DFT results

r2SCAN+rVV10 run on Hf(MeCp)2Me(OMe) adsorbed on hydroxylated anatase TiO2(001), with 4.7 terminal OH per nm², adsorbed as the whole molecule, 0.39 per square nanometre (remark: the real surface's reconstruction is left out) finished: total Bader charge summed over the adsorbate atoms, net of nuclear charge = 0.10 e, vacuum level shift upon adsorption = -0.34 eV
r2SCAN+rVV10 run on bare Ru(0001) surface, band of the rock of CH3 bonded to Ru and Si (mixed with the rock of CH3 bonded to Si; the highest in wavenumber of 3 such; one mode per cell) at the reacting site before the step Cl* + SiMe3* → SiMe3Cl (earlier: SiMe3Cl dissociates at its bond to Cl), A_cell = 1.0 nm² finished: contribution of the assigned motion to the band = 48 %
r2SCAN on r2SCAN+rVV10 geometries run on OH-terminated amorphous SiO2 (4.1 OH nm⁻²), surface O atom (bonded to Si, and to Hf of the adsorbate; accepting an H bond from O; 0.6 Å below the adsorbate-free surface's top heavy atom) beside the adsorbed product of the step O-H* + O-Hf(NEtMe)3* → (O)2Hf(NEtMe)2* + HNEtMe (earlier: Hf(NEtMe)4 binds at O-H and loses NEtMe as HNEtMe), adsorbate coverage of 0.69 per nm² (remark: one small patch, and a learned potential made the glass; the surface is metastable, as it has a lower form; the product may have lower forms) finished: Bader effective charge of oxygen in the ground state = -1.51 e, Bader charge on core-ionised O, counting the hole's positive charge = -0.85 e
DFT (r2SCAN) run on low-density a-InGaZnO4 (ρ = 5.53 g/cm³), In atom (neighbours O at 2.04, 2.04, 2.07, 2.25 and 2.33 Å; nearest metal In at 3.08 Å; 3.67 Å from the defect) at an O vacancy (charge +1; the missing O was bonded to 2 In and 1 Ga; nearest metals Ga at 1.3 Å, In at 1.9 Å, In at 2.7 Å, Ga at 3.3 Å and Zn at 3.6 Å) (remark: not checked against measurements; a learned potential made the glass; this method's Ga and In couplings were 30 to 70% too small in two measured radicals; the isotropic part lacks core polarization; this form is never the stable one in HSE06) finished: isotropic ¹¹⁵In HFCC = 148 MHz, principal value of A(¹¹⁵In) with the smallest magnitude = 144 MHz, principal ¹¹⁵In hyperfine coupling constant of intermediate magnitude = 145 MHz, ¹¹⁵In hyperfine coupling tensor principal component (largest in magnitude) = 154 MHz
RPBE//rev-vdW-DF2 run on reaction Mo(CH2CHCH2)(Cp)* → Mo(Cp)* + CH2CHCH2* on Mo(111) (remark: this method puts whole depositions too far uphill) finished: energy change of the surface reaction, each species adsorbed on its own = -0.94 eV
r2SCAN ΔSCF on HSE06 geometries run on HfO2/SiO2 bilayer on (001)-oriented Si0.5Ge0.5 epitaxially strained to the Si lattice, Si atom (bonded to 1 O at 1.64 Å and 3 Si at 2.32 to 2.43 Å; 0.6 Å into the Si0.5Ge0.5 from the Si0.5Ge0.5/SiO2 interface at the channel's lower face) in a stack (remark: atoms' shifts narrowly missed their lab check; one small model of the interface; the alloy is an ordered stand-in; the frozen core made Si's shifts 12% too large in test molecules) finished: ΔBE(Si 2p) vs. the Si0.5Ge0.5 interior mean = 0.88 eV
PBEsol on HSE06 geometries run on α-Al2O3, oxygen–oxygen complex (O_i–O_i), charge +1, spin 1/2, about C1 symmetry, nucleus: Al with 6 O at 1.77 to 2.16 Å, 2.85 Å from the atom with the most spin finished: ²⁷Al nuclear quadrupole coupling constant (NQCC) = -10.0 MHz, net spin within the atom's Voronoi cell = 0.002 electrons
DFT (r2SCAN) run on V_O+H complex in a-InZnO with In:Zn = 1:2, q = -1, H–Zn = 1.67 Å, H–In = 2.04 Å, nearest O at 2.61 Å from H (remark: a learned potential made the glass; this method's wavenumbers just missed their lab check) finished: wavenumber of the stiffest harmonic H mode = 1486 cm^-1, Bader charge of H = -0.51 e
r2SCAN + Boltzmann transport with a constant relaxation time run on Mo2RuB2 in Pnnm, r2SCAN structure, axes c < a < b (remark: this method missed its lab check on Hall coefficients for a constant mean free path; the mean Hall coefficient's sign depends on the scattering that is assumed; so anisotropic that a polycrystal's value can lie far from the mean) finished: ordinary R_H at 295 K (H ∥ a, low-field limit, negative if electron-like) = -2.56 ×10⁻¹⁰ m³/C, normal Hall coefficient at 295 K (low field along b, negative for n-type conduction) = 0.698 ×10⁻¹⁰ m³/C, ordinary weak-field Hall coefficient at 295 K with the field along the c axis (negative for electron-like carriers) = 0.476 ×10⁻¹⁰ m³/C, low-field ordinary Hall constant at 295 K, averaged over field directions (positive if hole-like) = -0.464 ×10⁻¹⁰ m³/C
DFT (r2SCAN) run on β-Si3N4, substitutional rhodium impurity at the silicon site (Rh_Si), net magnetization 2 μB (q = -1), 3 μB (q = -2) (remark: such values missed their lab check) finished: Franck–Condon relaxation energy in charge state -1 after a vertical transition from charge state -2 = 0.73 eV, Huang–Rhys factor in charge state -1, starting from the geometry of charge state -2 = 15, effective mode energy in charge state -1, one-dimensional -1/-2 configuration coordinate = 37 meV, Franck–Condon relaxation energy in charge state -2 after a vertical transition from charge state -1 = 0.81 eV, Huang–Rhys factor in charge state -2, starting from the geometry of charge state -1 = 17, effective mode energy in charge state -2, one-dimensional -1/-2 configuration coordinate = 38 meV
r2SCAN molecular dynamics run on surface-fluorinated monoclinic HfO2(-111) (F areal density 18.3 nm⁻²), one impact of a neutral 25 eV Ar atom, incident along the normal, aimed at a point 0.1 Å from the highest atom, which is F, on a line that passes 0.08 Å from F 1.8 Å above the top and 0.69 Å from Hf at the top, slab at 0 K (remark: not checked against measurements; one trajectory, not a mean) finished: angle of reflection θ_r of Ar relative to the normal = 38 degrees, angular deflection of the scattered argon from its initial direction = 142 degrees
DD-RSH-CAM run on cassiterite (SnO2), interstitial nitrogen (N_i) (remark: a lower state may be missing; a further charge may be stable; this method missed its lab check) finished: most positive stable charge = 3 e, lowest value of q among the stable charge states = 0.00 e
r2SCAN+rVV10 run on polar orthorhombic ZrO2 (space group 29) with cation-site Y at 6.25% and compensating O vacancies on 1.56% of the O sublattice, (111) thin film under -1% biaxial strain, one quasirandom Zr30Y2O63 supercell finished: average Bader charge per Y atom = 2.24 e, average Bader charge per Zr atom = 2.68 e, average Bader charge per O atom = -1.35 e
DFT (PBEsol) run on Co2ZrSi2 in I4/mmm (remark: not checked against measurements) finished: ρ₀λ product along a (constant mean free path approximation) = 16.1 ×10⁻¹⁶ Ω m², ρλ along the c axis at constant λ = 8.20 ×10⁻¹⁶ Ω m², orientation-averaged ρ₀λ figure of merit in the constant-mean-free-path approximation = 12.2 ×10⁻¹⁶ Ω m²
optB88-vdW//r2SCAN+rVV10 run on bare Cu(111), full inhibitor layer of benzaldehyde (bound by benzaldehyde → C7H5O* + ½ H2), 1.48 nm² cell, 4.7 molecules per nm² (remark: r2SCAN+rVV10 missed its lab check on layers' densities and losses; the full layer is unfavourable at 200 °C and 100 Pa; this layer may not form) finished: average energy change of the reaction per molecule = -0.25 eV, energy change on re-adsorption of the most loosely bound inhibitor molecule = -0.04 eV
DFT (r2SCAN) run on additional iridium atom in the amorphous Ni55W45 matrix, starting positions at the largest voids, after relaxation, mean over sites (remark: this method missed its lab check; a learned potential made the glass; single hops understate the barrier to diffusion) finished: E_m of the easiest single hop = 2.25 eV
optB88-vdW//rev-vdW-DF2 run on surface reaction CH3CHOH_ads → CH2CHOH_ads + H_ads on single-crystal Ni(111) (remark: the same calculation in rev-vdW-DF2 missed its lab check) finished: activation barrier relative to the adsorbed reactant = 0.63 eV
hybrid DFT (HSE06) run on zinc-blende SiC, substitutional titanium impurity at the carbon site (Ti_C) (remark: a lower state may be missing; this method missed its lab check on levels) finished: no-phonon line energy for hole trapping by the defect in charge state +1 = 1.69 eV, relaxation energy for hole capture in charge state +1 = 0.23 eV, average phonon energy ⟨ħω⟩ for hole trapping at a defect of charge +1 = 84 meV, lower-bound estimate of the Huang–Rhys parameter S for hole trapping in charge state +1 = 2.7, classical barrier ΔE_b for non-radiative hole capture in the +1 charge state = 2.37 eV, vertical emission energy for radiative hole capture by the +1 state = 1.46 eV
r2SCAN + SOC + Boltzmann transport with a constant relaxation time run on Pt2LuSi in Pnma, r2SCAN-relaxed structure, c < b < a (remark: the same calculation in r2SCAN missed its lab check on Hall coefficients for a constant mean free path) finished: ordinary R_H at 295 K (H ∥ a, low-field limit, negative if electron-like) = -2.21 ×10⁻¹⁰ m³/C, normal Hall coefficient at 295 K (low field along b, negative for n-type conduction) = -5.47 ×10⁻¹⁰ m³/C, ordinary weak-field Hall coefficient at 295 K with the field along the c axis (negative for electron-like carriers) = -0.953 ×10⁻¹⁰ m³/C, low-field ordinary Hall constant at 295 K, averaged over field directions (positive if hole-like) = -2.88 ×10⁻¹⁰ m³/C
r2SCAN+rVV10 run on hydroxylated monoclinic ZrO2(-111), with 4.5 bridging OH per nm², reaction HfCp2Cl2 → Hf(C5H5)2Cl* + Cl* (HfCp2Cl2 = dichlorobis(cyclopentadienyl)hafnium), 1.33 nm² cell finished: transition-state Bader charge of the reacting Zr atom = 2.66 e, transition-state Bader charge of the reacting O atom = -1.31 e, transition-state Bader charge of the reacting Hf atom = 2.33 e, transition-state Bader charge of the reacting Cl atom = -0.75 e
r2SCAN+rVV10 run on a free-standing (001) film of 6 cation layers cut from polar orthorhombic (Pca21) Hf0.5Zr0.5O2, polar axis c, Hf and Zr in alternate planes, with 1 × (F⁻ added on the positive face and O replaced by F on the negative face) per 26 Å² cell (remark: the same calculation in HSE06 missed its lab check; the k-mesh can miss a band edge) finished: ionization energy (IE) from the bulk VBM at the face with positive polarization charge = 6.77 eV, IE from the bulk valence band edge (P⁻ face) = 7.70 eV
optB88-vdW//r2SCAN+rVV10 run on Cl/Si0.5Ge0.5(100)-(2×1) (two Cl per dimer, one on each atom), reaction AsH3 → AsH2* + H*, slab cell with a surface area of 1.22 nm² (remark: r2SCAN+rVV10 missed its lab check on barriers; one random arrangement of the alloy) finished: activation barrier from the adsorbed state = 1.58 eV, E_TS relative to the separated reactants = 1.38 eV
DFT (PBEsol) run on AlN(10-10) with all Al on-top sites singly occupied by NH2 and all N on-top sites by H, band of the bend of NH bonded to Al and Hf (mixed with the symmetric N-C stretch of CH3 bonded to N; the higher in wavenumber of 2 such; one mode per cell) at the reacting site after the step N-H* + Hf(NMe2)4 → N-Hf(NMe2)3* + HNMe2, A_cell = 0.9 nm² (remark: the product may have lower forms) finished: harmonic frequency = 917 cm^-1
r2SCAN+rVV10//rev-vdW-DF2 run on Ti(N(CH3)2)4 adsorbed on Si/Ti-terminated C54-TiSi2(131) (axes a < b < c) (remark: the same calculation in rev-vdW-DF2 missed its lab check; some starts fell apart, so it may be short-lived) finished: chemisorption or physisorption energy (negative if bound) = -3.10 eV, formation energy taking Ti(s), CH4(g), NH3(g) and H2(g) as the reference states = 3.58 eV